{"formula": "2H-AlN", "case": "(Sc_Al–V_Al) defect complex, charge 0, spin 3/2, about Cs symmetry, nucleus: Al with 4 N at 1.87 to 1.89 Å, 1.87 Å from the atom with the most spin, mean of 2 alike, the lower in isotropic coupling's size of 2 such", "xc": "r2SCAN on HSE06 geometries", "quadrupole coupling eQVzz/h of ²⁷Al [MHz]": -2.56, "net spin on the atom (in its Voronoi cell) [electrons]": -0.002}